DFT results

Within DFT (LDA), Ti5TaAl2C4 (P3m1) (remark: doubtful: it includes the strain energy of another functional's geometry) is found to have a ΔEf of -0.81 eV atom⁻¹.

VNi5 intermetallic (Cmmm) was studied in OFR2 (remark: doubtful: it includes the strain energy of another functional's geometry), where its ΔEf equals -0.17 eV atom⁻¹.